DFT results

Within r²SCAN, LaNi$_{3}$CuZn (space group P2/m, No. 10) is found to have a volume of 14.8 Å³/atom.